DFT results

MACE-MPA-0+D3(BJ) (machine-learned potential) run on Li2TaNbO6 (space group R3), R3 site ordering, fraction of unlike pairs = 12% finished: energy relative to the R3 order with 25% unlike pairs = 132.3 meV/atom
SevenNet-l3i5 (machine-learned potential) run on InGaAl2O6 (space group R3), R3 site ordering, fraction of unlike pairs = 75% finished: energy relative to the R3 order with 25% unlike pairs = 16.12 meV/atom
MACE-MPA-0 (machine-learned potential) run on Mg2GeSiO6 (space group R3), R3 order with 75% unlike pairs finished: energy relative to the R3 order with 25% unlike pairs = 83.06 meV/atom
HSE06 hybrid DFT run on ScInGa2O6 (space group R3), R3 site ordering, fraction of unlike pairs = 38% (remark: doubtful: it includes the strain energy of another functional's geometry) finished: energy relative to the R3 order with 25% unlike pairs = 0.857 meV/atom